The (010) surface of Ga<sub>2</sub>Al<sub>3</sub>P<sub>4</sub>As (Cm) (film thickness 7.8 Å) was studied in revPBE, where its E<sub>vac</sub> − E<sub>CBM</sub> equals 4.05 eV.
A 2D slab of orthorhombic GeS (Pnma) (3 ML) was studied in PBE (remark: doubtful), where its effective mass of electrons equals 0.49 mₑ.
The (10-10) surface of α-Ta<sub>2</sub>C (film thickness 8.0 Å) was studied in r2SCAN, where its ⟨d<sub>NN</sub>⟩ equals 2.145 Å, its vertical distance between the film's topmost and bottommost nuclei equals 6.752 Å and its shortest interatomic distance equals 2.097 Å.
ScInSiGeO<sub>7</sub> (P1) was studied in WC, where its effective mass of electrons equals 0.42 mₑ.
Arsenic substituting for silicon (next to 4 Si) in GeSi<sub>2</sub> (P3m1) (substituted fraction x = 1/36) was studied in PBEsol, where its lattice parameter along the a axis equals 3.899 Å, its cell parameter along the c axis equals 9.498 Å, its average distance from the dopant site to its 4 nearest neighbors equals 2.443 Å and its change in cell volume per atom equals 0.028 %.
Within PBE, the (100) surface of BaCuNiAs2 (I-4m2) (6.3 Å film) is found to have an E<sub>surf</sub> of 0.74 J/m^2.
Within SevenNet-l3i5 (machine-learned potential), wurtzite-derived Zn<sub>3</sub>WN<sub>4</sub> is found to have an E<sub>f</sub> of -0.29 eV atom⁻¹.
Strontium substituting for barium in BaPtP (P2<sub>1</sub>3) (substituted fraction x = 1/8) was studied in r2SCAN, where its substitutional energy equals 0.08 eV.
The (110) surface of GaAlN<sub>2</sub> (P4/mmm) (film thickness 10.4 Å) was studied in rSCAN, where its E<sub>vac</sub> − E<sub>CBM</sub> equals 3.33 eV.
Within PBEsol, Zn<sub>7</sub>InS<sub>8</sub> (P3m1) (far configuration) is found to have a lattice parameter along the a axis of 7.667 Å, a cell parameter along the c axis of 12.67 Å and a minimum In–In separation of 5.572 Å.
CaTi<sub>2</sub>O<sub>4</sub> (Cmcm) was studied in PBEsol (remark: doubtful: it includes the strain energy of another functional's geometry), where its E<sub>f</sub> equals -3.09 eV atom⁻¹.
The (100) surface of Ti<sub>4</sub>CS (I-4m2) (film thickness 8.9 Å) was studied in PBE, where its E<sub>surf</sub> equals 1.08 J/m^2.
Within LDA, AlCo3 (Pm-3m) is found to have an E<sub>f</sub> of -0.23 eV atom⁻¹.
Within PBE, the (110) surface of L10 NiFe (film thickness 8.9 Å) is found to have a work function φ of 4.55 eV.
Within PET-OMat-S+D3(BJ) (machine-learned potential), HfZr<sub>3</sub>Se<sub>8</sub> (P-3m1) is found to have a modulus of rigidity (Hill average) of 29.14 GPa, an E<sub>VRH</sub> of 70.76 GPa, an elastic stiffness coefficient c<sub>11</sub> of 114.4 GPa, an elastic stiffness coefficient c<sub>12</sub> of 24.97 GPa, an elastic stiffness coefficient c<sub>13</sub> of 14.14 GPa and an elastic stiffness coefficient c<sub>33</sub> of 58.25 GPa.
Within SevenNet-0 (machine-learned potential), nitrogen substituting for oxygen in Föppl-structure LiO (substituted fraction x = 1/16) is found to have a substitutional energy of 2.97 eV.
Within r2SCAN, a (111)-oriented film of Rb<sub>2</sub>S (thickness ~9 Å, K replacing the outermost Rb atoms) is found to have an E<sub>vac</sub> − E<sub>CBM</sub> of 1.10 eV.
AlTaTe<sub>4</sub> (P2/m) was studied in LDA (remark: doubtful: the k-mesh, or the interpolation on it, may be too coarse), where its density of states within about 0.2 eV of the Fermi energy equals 0.339 states/eV per atom.
Within PET-OMAD-S (machine-learned potential), the (010) surface of orthorhombic PtSi (Pnma) (film thickness 5.4 Å) is found to have an E<sub>surf</sub> of 1.67 J/m^2.
The (11-20) surface of Al<sub>2</sub>O<sub>3</sub> (R3m) (film thickness 6.0 Å) was studied in PBEsol, where its E<sub>vac</sub> − E<sub>CBM</sub> equals 2.68 eV. When Al2O3 (phase not stated) is measured, the electron affinity is 1.35 eV.
The (101) surface of Bi<sub>2</sub>O<sub>2</sub>S (I4/mmm) (film thickness 11.1 Å) was studied in PBE, where its ionisation energy equals 4.78 eV.
A neutral vacancy on the nitrogen sublattice (site 1 of 2) in BN (P-6m2) (36 atoms per supercell) was studied in r2SCAN+rVV10, where its average displacement of first-nearest-neighbor atoms away from the defect site equals -0.076 Å and its maximum host-atom displacement Δr<sub>max</sub> equals 0.076 Å.
InGaSe2 (P3m1) was studied in HSE06+D3(BJ), where its computed band gap E<sub>g</sub> equals 1.14 eV.
Within r2SCAN, a neutral vacancy on the yttrium sublattice (site 2 of 3) in LaY<sub>3</sub>O<sub>6</sub> (P3m1) (30 atoms per supercell) is found to have a net magnetic moment of the simulation cell (spin only) of 3 μB and a maximum site-projected spin moment of 0.516 μB.